ScMnAu$_{4}$ [C2/m] by DFT (PBE) => net spin moment 0.6 μB/atom
SnSiGe$_{2}$ [P3m1], (11-20) face, 6.2-Å-thick slab passivated with hydrogen by DFT (PBEsol) => nucleus-to-nucleus film thickness excluding hydrogen atoms 4.196 Å, minimum pair distance r$_{min}$ (H atoms omitted) 2.406 Å
MgAg$_{6}$Cl$_{8}$ [Fm-3m], neutral native chlorine interstitial (Cl$_{i}$), 30-atom supercell, elemental reference states by DFT-LDA (remark: doubtful: it includes the strain energy of another functional's geometry) => defect formation enthalpy ΔH$_{f}$ 0.3 eV
D019 Mg$_{3}$Sn, (0001) face, 5.1 Å slab by DFT-LDA => work function 4.0 eV